DFT results

compound  space group  system  theory  calculated smallest direct gap [eV]
Cd8SeS3Te4  Pm  at 1 GPa  HSE06  0.890